Q: What does r2SCAN give for interstitial C in orthorhombic ZrSc2N3 (Immm, No. 71)?
A: The binding energy of a single interstitial C atom is -4.30 eV, the ΔV_rel(C_i) is 13.0 Å³ and the net cell magnetic moment change ΔM for one added C atom is 0.00 Bohr magnetons.

Q: What does r2SCAN give for interstitial C in tetragonal Nb3Ge2 (P4/mbm, No. 127)?
A: The binding energy of a single interstitial C atom is -0.69 eV, the ΔV_rel(C_i) is 5.2 Å³ and the net cell magnetic moment change ΔM for one added C atom is 0.00 Bohr magnetons.